formula; symmetry; case; functional; result
Pt2Te; P63/mmc, hexagonal; -; DFT-r2SCAN; "elastic modulus C33 215.7 GPa; elastic modulus C44 62.59 GPa; Hill-averaged Poisson ratio 0.367; longitudinal wave speed cL in a polycrystal 3.924 km/s; transverse sound velocity vt of the polycrystalline aggregate 1.798 km/s; elastic Debye temperature θD 223.9 K"
Rh2Cu3; R-3m, rhombohedral; -; OFR2; mean density of states in a window of roughly ±0.2 eV centred on EF 0.854 states/eV per atom
TaFeGa5; P4/mmm; -; PET-OMat-S (machine-learned potential); lowest Γ-point phonon frequency excluding acoustic modes (imaginary reported as negative) 81.74 cm⁻¹
Au2CdGeS4; I-42m, tetragonal; -; PET-MAD-S 1.6 (machine-learned potential); ΔEf -0.28 eV per atom
TiTaMo5; Fmm2, orthorhombic; -; EAM (force field); volume 16.2 Å³ per atom
ordered Zr0.75Ti0.25Se2; Cmmm, orthorhombic; -1.5% [010] uniaxial strain; PET-OMat-S (machine-learned potential); volume 25.8 Å³ per atom
NaBe2Zn2P3; R-3m, rhombohedral; 100% unlike-species pairs, R-3m ordering; DFT-HSE06; "E_onset (α = 10 μm⁻¹) 2.579 eV; reflectance (589 nm) 28.84 %; 589 nm refractive index 3.319; 589 nm extinction coefficient 0.018; 193 nm refractive index 1.936; 193 nm extinction coefficient 3.069"
TbPtP; F-43m, cubic; -; LDA (VWN); "mean density of states in a window of roughly ±0.2 eV centred on EF 3.233 states/eV per atom; Fermi velocity averaged over the Fermi surface 0.290 10⁵ m/s; spin polarisation near the Fermi level -99.37 %; maximum spin magnetic moment on a single atom 5.939 μB"